r²SCAN with HSE06 band edges run on ordered Sr2.5Ca0.5AlO4F in Fmm2, Li_Ca (remark: further charges may be stable) finished: (0/−1) level relative to the valence band maximum = 1.13 eV, (0/−1) level's depth below the conduction band minimum = 4.86 eV
DFT-r2SCAN run on YSc3O6 in Ia-3, neutral Sc vacancy, Sc-rich finished: ΔEf = 13.19 eV
r²SCAN with HSE06 band edges run on In3GaN4 in Cm, interstitial H, in the growth that favours it most finished: formation energy at the VBM for charge state +1 = -0.13 eV, formation energy at the VBM for charge state 0 = 0.87 eV
r²SCAN with HSE06 band edges run on AgGaMg2S4 in I-42m, V_Ag (remark: further charges may be stable) finished: (0/−1) level relative to the valence band maximum = 0.57 eV, (0/−1) level's depth below the conduction band minimum = 2.70 eV